wurtzite GaN with 25% Zn and 25% Ge on the cation sublattice, σ = 0, single SQS configuration, Ga<sub>24</sub>Zn<sub>12</sub>Ge<sub>12</sub>N<sub>48</sub> / DFT (r2SCAN) (remark: not checked against measurements) / lattice parameter a 3.190 Å / lattice constant c 5.196 Å
polar orthorhombic (Pca21) ZrO<sub>2</sub> with Y on 12.5% of the cation sites and compensating vacancies on 3.12% of the O sites, (001) film, -2% biaxial strain, one Zr<sub>28</sub>Y<sub>4</sub>O<sub>62</sub> SQS / r2SCAN+rVV10 (remark: not checked against measurements; a more distorted form of the stress-free polar phase is lower) / lattice parameter a 5.177 Å / b lattice parameter 4.999 Å / lattice constant c 5.225 Å
N/H anion-codoped Pca21 HfO<sub>2</sub>, N on 3.12% and H on 3.12% of the anion sublattice, Hf<sub>32</sub>O<sub>60</sub>N<sub>2</sub>H<sub>2</sub> cell at its equilibrium lattice parameters / hybrid DFT (HSE06) (remark: not checked against measurements) / lattice parameter a 5.239 Å / b lattice parameter 5.037 Å / lattice constant c 5.073 Å
Ca-substituted ZnO in the layered hexagonal phase, kept flat, with Ca at 8.33% cation-site occupancy, in-plane lattice fixed to that of wurtzite (0001) at +2% biaxial strain, one Zn<sub>44</sub>Ca<sub>4</sub>O<sub>48</sub> special quasirandom structure / DFT (PBEsol) (remark: not checked against measurements) / lattice parameter a 3.338 Å / lattice constant c 4.743 Å